Computed values

With PBE, we obtain for the In₂GaN₃ (100) surface in No. 119 (slab thickness = 6.9 Å) a valence band maximum below the vacuum level of 5.35 eV.
Calculations on a neutral vacant Zn site in Cd₃ZnS₂Se₂ in No. 1 (32-atom host supercell) with PBE yield a mean outward displacement of first-shell atoms from the defect site of 0.017 Å and a maximum displacement of a host atom from its unrelaxed position of 0.210 Å.
Calculations on the (100) surface of ZnO in P42/mnm (5.6 Å film) with WC (remark: doubtful: it includes the strain energy of another functional's geometry) yield a γ_surf of 0.84 J m⁻².
With r²SCAN, we obtain for a neutral Li interstitial in chalcopyrite MgSiAs₂ (32-site supercell, all Δμ = 0 relative to the elemental phases) (remark: doubtful: it includes the strain energy of another functional's geometry) an energy of formation of 0.45 eV.
Calculations on TiTaNbC₃ in No. 107 with PET-MAD-S 1.6 (machine-learned potential) yield a stiffness matrix element C44 of 131.9 GPa, a Poisson's ratio νH in the Hill approximation of 0.215, an aggregate compressional wave velocity VP of 7.214 km s⁻¹, a transverse wave speed cT in a polycrystalline solid of 4.349 km s⁻¹ and a Debye temperature from elastic constants of 646.1 K.
Calculations on the VMoH (010) surface in No. 8 (slab thickness = 7.9 Å) with r²SCAN (remark: doubtful: it includes the strain energy of another functional's geometry) yield a γ_surf of 2.73 J m⁻².
Calculations on the (110) surface of Li4SrN2 in I41/amd (4.0 Å film) with SCAN yield an electron work function of 2.92 eV.
With PBEsol, we obtain for the Ga₂AsBi (112̄0) surface in No. 160 (slab thickness = 4.2 Å) a mean nearest-neighbour distance of 2.498 Å, a slab thickness d between the centres of the outermost atoms of 3.079 Å and a smallest interatomic separation of 2.425 Å.
With PBE, we obtain for Si3C2Sn in P3m1 a lowest zone-center optical phonon frequency (negative if imaginary) of 81.26 1/cm.
With PBEsol, we obtain for the Bi₂Sb₂STe₅ (010) surface in No. 8 (slab thickness = 6.4 Å) an electron work function of 4.58 eV.
With PBEsol, we obtain for Sn substituting for Na in rock-salt NaH (1 in every 16 substituted) a net spin magnetic moment per cell of 1 Bohr magnetons and a max. atomic spin moment ms of 0.143 Bohr magnetons.
Calculations on HfZrSiGeO8 in I-4 with PBE yield a me* of 1.67 m₀.
Calculations on a neutral vacant O site in α-ThSiO₄ (36-site supercell, all Δμ = 0 relative to the elemental phases) with r2SCAN+D4 yield an energy of formation of 6.40 eV.
Calculations on Sr₂PbHfO₆ in No. 225 with PBEsol (remark: doubtful) yield a directional harmonic mean hole mass ⟨1/mh*⟩⁻¹ of 1.212 m₀.
With PET-OMAD-S (machine-learned potential), we obtain for In3NPSb in P3m1 a V/N of 24.4 Å³ per atom.
Calculations on a neutral vacant Ti site in Li₂TiO₃ in No. 71 (30-site supercell, all Δμ = 0 relative to the elemental phases) with PET-OMat-S (machine-learned potential) yield an energy of formation of 14.07 eV.